Simulation summary

La$_{2}$ON (space group P4/mmm, #123), substrate: Ag(001) | r2SCAN meta-GGA | in-plane strain for the best simple epitaxial match to the silver (001) substrate 10.9 % | misfit strain for the best symmetry-preserving match to Ag(001) 10.9 % | misfit strain for the best simple symmetry-preserving match to Ag(001) 10.9 % | minimum matching area on Ag(001) within 2% lattice mismatch 67 Å²